Formula	Symmetry	Case	Method	Remark	Result
Pca2₁ HfO2	-	(101) film, -3% biaxial strain, single domain, axis 1 = long axis, axis 3 ∥ P (fluorite reference)	PBEsol	not checked against measurements	effective thin-film piezoelectric coefficient d33,f (substrate-clamped, along the surface normal) -6.35 pm/V
CH3NCCH adsorbed on Ru(10-11)	-	-	RPBE//rev-vdW-DF2	the same calculation in rev-vdW-DF2 missed its lab check	formation energy E_f with respect to gaseous CH4, NH3 and H2 3.55 eV
monoclinic (P21/c) ZrO2 with Al on 12.5% of the cation sites and compensating vacancies on 3.12% of the O sites	-	stress-free, one quasi-random Zr28Al4O62 cell	PBEsol	-	average clamped static dielectric constant 20.1; smallest principal static relative permittivity, strain-clamped 17.2; intermediate principal clamped static permittivity ε^S 21.2; maximum principal static dielectric constant, strain-clamped 21.9
bare α-Al2O3(0001)	-	C atom (bonded to 3 H and Ga; C-Ga 1.99 Å) of intact adsorbed GaMe3, coverage 0.73 per nm²	r2SCAN on r2SCAN+rVV10 geometries	at best metastable, as a reacted form is lower	net Bader charge of the carbon atom in the ground state -0.44 e; Bader atomic charge q(C) in the core-hole final state, hole charge counted -1.23 e; gain in QTAIM electron population of the adsorbate due to the core hole (exaggerates the charge transfer) 0.14
one B atom filling a single Nb vacancy 3.3 Å beneath the Si-terminated (10-12) facet of NbSi2	-	boron relaxes away from the ideal site	r2SCAN+rVV10 on rescaled rev-vdW-DF2 geometries	the same calculation in rev-vdW-DF2 missed its lab check on pure metals; metastable, as the impurity lies lower away from the site; reference state: metastable, as the impurity lies lower away from the site	segregation energy ΔE_seg referenced to a like site 4.1 Å beneath the surface (negative values favour this site) -1.04 eV
Rh (rhodium)	Fm-3m	suspended (100)-oriented film, 1.14 nm in thickness,, 6 monolayers	PBEsol on rescaled r2SCAN geometries	not checked against measurements	per-atom excess energy E_exc vs. bulk (0 K) 0.414 eV atom⁻¹; excess energy per unit nominal surface area at 0 K 2.79 J/m^2
gaseous GeF2I2⁻	-	doublet, anion of: difluorodiiodogermane	ωB97X-D3(BJ)	-	net atomic charge of germanium in the Hirshfeld scheme 0.26 e; charge on each fluorine atom by Hirshfeld partitioning -0.29 e; charge on each iodine atom by Hirshfeld partitioning -0.33 e; Hirshfeld spin population on the Ge atom 0.32; Hirshfeld Nα − Nβ for each F atom 0.03; Hirshfeld Nα − Nβ for each I atom 0.31
aqueous species C6H8O7	-	singlet, protonated at alcohol O and carboxyl O ×3; ligand, in any protonation state: citrate	B3LYP-D4/C-PCM with no outer waters	-	bond length r(O-H) at the H bearing the most positive charge 0.977 Å; zero point energy EZP 398.0 kJ/mol
amorphous oxide with a metal composition of In:Ga:Zn = 5:1:3	-	In atom (bonded to 5 O; to 6 O without the defect; 2.50 Å from the defect) at an O vacancy holding one H (charge +1; as H on metal; the missing O was bonded to 3 In and 1 Zn; nearest metals Zn at 1.8 Å, In at 2.2 Å, In at 2.3 Å, In at 2.5 Å and In at 3.6 Å)	HSE06 on r2SCAN geometries	such values missed their lab check, which had only other elements; a learned potential made the glass	nuclear quadrupole interaction constant C_Q(¹¹⁵In) 190 MHz
HfO2 in the antipolar Pbca structure, dual-substituted on the cation sublattice with 12.5% La and 6.25% Mo	-	cell and ions relaxed to zero stress, single Hf26La4Mo2O64 SQS cell	r2SCAN+rVV10	-	effective coordination number around O 3.2; mean bond length at O sites 2.124 Å
Al(C2H5)F2* on Al-terminated Al3Ta(110)	-	-	optB88-vdW//rev-vdW-DF2	the same calculation in rev-vdW-DF2 missed its lab check	E_ads (negative if bound) -2.19 eV; formation energy ΔEf with respect to solid aluminum and gaseous CH4, HF and H2 -3.74 eV
Ge-substituted InAs (F-43m, 3.7% Ge occupancy on the As site, 6.6×10²⁰ cm⁻³)	-	without spin-orbit coupling, r2SCAN+rVV10 cell size and shape kept as before doping, periodically spaced neutral dopants	LAK on r2SCAN geometries	not checked against measurements	EV − EF (undoped host with the same number of holes in jellium) 0.195 eV
ZrO2:Ni (Pca2₁, 9.38% cation-site substitution, 4.69% of O sites vacant for charge balance)	-	cell and ions relaxed to zero stress, single Zr29Ni3O61 SQS cell	r2SCAN+rVV10	-	ρ 5.867 g/cm^3; effective polar optical phonon frequency 265 cm-1
zinc-blende SiGe	-	substitutional Cd impurity at the Si site, ordered compound, not a random alloy, M_tot(q = -1) = 1 μB, M_tot(q = -2) = 0 μB	r²SCAN	less sure for a partly filled level; such values missed their lab check	Franck–Condon energy EFC in final charge state -1, from the ground-state geometry of initial charge state -2 0.04 eV; Huang–Rhys factor on the q = -1 potential energy surface, starting from the q = -2 structure 2.0; effective vibrational energy ħΩ of the charge -1 state along the -1/-2 configuration coordinate 20 meV; Franck–Condon energy EFC in final charge state -2, from the ground-state geometry of initial charge state -1 0.05 eV; Huang–Rhys factor on the q = -2 potential energy surface, starting from the q = -1 structure 2.4; effective vibrational energy ħΩ of the charge -2 state along the -1/-2 configuration coordinate 21 meV
amorphous SiO2 with 4.1 OH per nm²	-	reaction [C2H3O2]* + Mo(cht)(CO)3 → [C2H3O2]Mo(cht)(CO)2* + CO (Mo(cht)(CO)3 = tricarbonyl(cycloheptatriene)molybdenum) at a full inhibitor layer of acetic acid (bound by AcOH + OH* → C2H3O2* + H2O; 3.4 per nm²), less one molecule per cell,, 1.45 nm² cell	rev-vdW-DF2//r2SCAN+rVV10	not checked against measurements; an unconfirmed saddle; one patch of a glass that a learned potential made; the slab has a lower form	apparent activation energy relative to the separated reactants 0.96 eV; activation barrier from the adsorbed state 1.65 eV
gas-phase reaction SnMe3(vinyl) → SnHMe3 + C2H2	-	-	transition-state theory on r2SCAN-D4//PBE0-D3(BJ)	not checked against measurements	log10 of the high-pressure-limit rate constant in s⁻¹ at 200 °C -20.4; log10 of the high-pressure-limit rate constant in s⁻¹ at 300 °C -14.4; log10 of the high-pressure-limit rate constant in s⁻¹ at 400 °C -10.2
Al(CH3CH(CH2)CH3)Cl adsorbed on Al-terminated γ-TiAl(110)	-	-	r2SCAN+rVV10//rev-vdW-DF2	the same calculation in rev-vdW-DF2 missed its lab check; the slab's lower magnetic state isn't used	formation energy ΔEf with respect to solid aluminum and gaseous CH4, HCl and H2 0.23 eV
O dangling bond (backed by one Si) near the interface of SiO2 on Si0.75Ge0.25(001) strained to Si	-	5.3 Å into the amorphous SiO2 from interface 1, total charge 0, reaction: O-H → bare O + H on a nearby anion	r²SCAN	one path at one site in one model; only H's modes are counted; not checked against measurements	zero-point vibrational energy (ZPVE) correction to the forward barrier height, with H -0.088 eV; zero-point energy correction to the forward activation energy, with deuterium -0.062 eV; ZPE correction to the reverse activation energy (H) -0.092 eV; ΔZPE of the reverse barrier with deuterium -0.065 eV; reaction ZPE change, products minus reactants, with ¹H 0.005 eV; reaction ZPE change, products minus reactants, with D 0.003 eV
RuAl (ruthenium aluminide)	Pm-3m	B interstitial, in equilibrium with B2H6 and H2 at 1 bar each, compound phases excluded	r2SCAN+rVV10 on rescaled r2SCAN geometries	not checked against measurements	log₁₀ ceq (dissolved B atoms per host atom, T = 100 °C) -4.8
slab model of the antipolar orthorhombic Pbca Hf0.5Zr0.5O2 (001) surface (free-standing, 2 cation layers)	-	pristine surface, alternating planes of hafnium and zirconium, indexed using lattice parameters 10.0, 5.2 and 5.1 Å	one-shot HSE06 on r2SCAN+rVV10 orbitals and geometries	not checked against measurements; the film left that phase as it relaxed, and what it became depends on the search; the k-mesh can miss a band edge	higher of the two faces' vacuum levels minus the valence band edge energy 8.54 eV; ionisation energy I measured to the lower of the slab's two vacuum levels 7.89 eV; EA (higher-vacuum-level surface) 3.11 eV; electron affinity (EA) on the lower-vacuum-level side 2.46 eV; computed VBM–CBM gap (counting any surface states) 5.44 eV
CHC(O)O adsorbate on Cu(111)	-	-	rev-vdW-DF2	-	Bader charge on the adsorbate (net) -1.13 e; work function shift on adsorption at 1 adsorbate per 0.9 nm² 0.91 eV; highest adsorbate normal-mode frequency (harmonic approximation) 2926 cm-1
ZrO2:Al (Pca2₁, 6.25% cation-site substitution, 1.56% of O sites vacant for charge balance)	-	(001)-oriented film at -2% epitaxial strain, biaxial, one Zr30Al2O63 special quasirandom structure, uniform switching through the Pbcm phase, oxygen ions passing through the cation planes	LDA	the same calculation in r2SCAN+rVV10 missed its lab check; real films switch at far lower fields	theoretical intrinsic coercivity from the steepest slope of the polarization-reversal path, forward 16.1 MV/cm; theoretical intrinsic coercivity from the steepest slope of the polarization-reversal path, backward 12.5 MV/cm
Ir(acac)3 adsorbed on Si-terminated IrSi(011) (axes b < a < c)	-	acac: acetylacetonate	optB88-vdW//rev-vdW-DF2	the same calculation in rev-vdW-DF2 missed its lab check on binding energies	adsorption free energy in the harmonic approximation at 200 °C and 10 Pa -0.41 eV; adsorption free energy in the harmonic approximation at 300 °C and 10 Pa -0.05 eV; adsorption free energy in the harmonic approximation at 400 °C and 10 Pa 0.30 eV
wurtzite AlN co-doped with Ca (16.7% of cation sites) and Ge (16.7% of cation sites)	-	cell and ions relaxed to zero stress, single Al32Ca8Ge8N48 SQS cell	r2SCAN+rVV10	this method missed its lab check	squared thickness-mode coupling factor k_t² 4.7 %